{"formula": "the reaction H2O* + F* → HF* + OH* on Ir(111)", "xc": "optB88-vdW//rev-vdW-DF2", "remark": "the same calculation in rev-vdW-DF2 missed its lab check; the saddle is only one stage's, and another may be higher; DFT didn't follow the whole path; the top lies below the separated reactants or products", "activation energy relative to the separately adsorbed reactants [eV]": 0.31}
{"formula": "reaction Ru(C2H5)Cp(CO)2* + O* → Ru(C2H5)Cp(CO)* + CO2* on Ru(0001) precovered with 5.0 O per nm²", "case": "surface cell area 1.59 nm²", "xc": "rev-vdW-DF2", "remark": "this method missed its lab check on clean surfaces' barriers; the barrier may be too low, as DFT didn't follow the whole path; DFT didn't follow the whole path", "activation energy relative to the separately adsorbed reactants [eV]": 1.42}
{"formula": "conversion of adsorbed CCHO and adsorbed oxygen into adsorbed CCO and adsorbed OH on Mo(321)", "xc": "rev-vdW-DF2", "remark": "this method missed its lab check", "activation energy relative to the separately adsorbed reactants [eV]": 1.60}
{"formula": "reaction of adsorbed NH2 with adsorbed O to give adsorbed NH and OH on the Si-terminated hexagonal MoSi2(10-11) surface", "xc": "r2SCAN+rVV10//rev-vdW-DF2", "remark": "the same calculation in rev-vdW-DF2 missed its lab check", "activation energy relative to the separately adsorbed reactants [eV]": 1.25}
{"formula": "elementary step CH3CH(CH3)O* + NH3* → CH3CH(CH3)OH* + NH2* on N/Ti-terminated TiN(100)", "xc": "optB88-vdW//rev-vdW-DF2", "remark": "the same calculation in rev-vdW-DF2 missed its lab check; the saddle has no imaginary mode on a rigid slab; the top lies below the separated reactants or products", "activation energy relative to the separately adsorbed reactants [eV]": 0.77}
{"formula": "conversion of adsorbed RhCl(CO)2 and adsorbed silicon into adsorbed Rh(CO)2 and adsorbed SiCl on Rh(211)", "xc": "r2SCAN+rVV10//rev-vdW-DF2", "remark": "the same calculation in rev-vdW-DF2 missed its lab check; the barrier may be too low, as DFT didn't follow the whole path; a much lower path may exist; the slab's lower magnetic state isn't used", "activation energy relative to the separately adsorbed reactants [eV]": 1.75}
{"formula": "the reaction TiF4* + AlCl3* → AlCl3F* + TiF3* on Al-terminated γ-TiAl(110)", "xc": "rev-vdW-DF2", "remark": "this method missed its lab check", "activation energy relative to the separately adsorbed reactants [eV]": 0.86}
{"formula": "conversion of adsorbed C2H5 and adsorbed oxygen into adsorbed CH3CH and adsorbed OH on Pt(111)", "xc": "RPBE//rev-vdW-DF2", "activation energy relative to the separately adsorbed reactants [eV]": 1.37}
{"formula": "reaction SiCl* + H* → HCl* + Si* on W(110)", "xc": "RPBE//rev-vdW-DF2", "remark": "only an estimate, as no saddle converged", "activation energy relative to the separately adsorbed reactants [eV]": 2.39}
{"formula": "Ru(CH3)Cl(CO)3(a) + H(a) → RuCl(CO)3(a) + CH4(a) on RuAl(100) (Al-terminated)", "xc": "rev-vdW-DF2", "remark": "this method missed its lab check", "activation energy relative to the separately adsorbed reactants [eV]": 0.99}
{"formula": "reaction Al(N(CH3)2)3* + Ni(tmeda)Cl2* → Al(N(CH3)2)3Cl* + Ni(tmeda)Cl* on Al/Ni-terminated NiAl(110)", "case": "tmeda: tetramethylethylenediamine", "xc": "r2SCAN+rVV10//rev-vdW-DF2", "remark": "the same calculation in rev-vdW-DF2 missed its lab check; only an estimate, as no saddle converged", "activation energy relative to the separately adsorbed reactants [eV]": 0.77}
{"formula": "elementary step Al(CH3)3* + ScI3* → Al(CH3)3I* + ScI2* on Al/Sc-terminated Al3Sc(111)", "xc": "RPBE//rev-vdW-DF2", "remark": "the saddle is only one stage's, and another may be higher; DFT didn't follow the whole path; the top lies below the separated reactants or products", "activation energy relative to the separately adsorbed reactants [eV]": 0.64}
{"formula": "conversion of adsorbed CH2CC and adsorbed oxygen into adsorbed CHCC and adsorbed OH on Co(0001)", "xc": "RPBE//rev-vdW-DF2", "activation energy relative to the separately adsorbed reactants [eV]": 1.36}
{"formula": "reaction TiCl4* + Si* → TiCl3* + SiCl* on Si/Ti-terminated C54-TiSi2(131) (axes a < b < c)", "xc": "rev-vdW-DF2", "remark": "this method missed its lab check; the barrier may be too low, as DFT didn't follow the whole path", "activation energy relative to the separately adsorbed reactants [eV]": 0.92}
{"formula": "conversion of adsorbed CH3CH(CH3)NC(CH3)NC(CH2)CH3 and adsorbed oxygen into adsorbed CH3CH(CH2)NC(CH3)NC(CH2)CH3 and adsorbed OH on Cu(111)", "xc": "RPBE//rev-vdW-DF2", "activation energy relative to the separately adsorbed reactants [eV]": 1.41}
{"formula": "PtCl2(CO)2* + SiH3* → PtCl(CO)2* + SiH3Cl* on the Si-terminated PtSi(011) surface (b < a < c)", "xc": "optB88-vdW//rev-vdW-DF2", "remark": "the same calculation in rev-vdW-DF2 missed its lab check; a pose with a barely broken bond is lower; the barrier may be far too high, as the path may not begin at the reactant's lowest pose; further bonds break past the saddle", "activation energy relative to the separately adsorbed reactants [eV]": 0.32}
{"formula": "elementary step SiCl* + H* → HCl* + Si* on CoSi(100) with mixed Co/Si termination", "xc": "optB88-vdW//rev-vdW-DF2", "remark": "the same calculation in rev-vdW-DF2 missed its lab check", "activation energy relative to the separately adsorbed reactants [eV]": 1.07}